Simulation summary

At the r²SCAN+rVV10 level, an isolated sheet of MoSeTe (P63mc, #186) (N = 2 layers) (remark: doubtful) shows a CBM depth below vacuum of 3.66 eV.
At the B3LYP level, a substitutional Sb impurity at the Hg site in stannite Cu2HgSiTe4 (I-42m, #121) (on 1 of 4 sublattice sites) (remark: doubtful) shows a total spin magnetic moment of the cell of 0.000 μ_B and a max. atomic spin moment ms of 0.000 μ_B.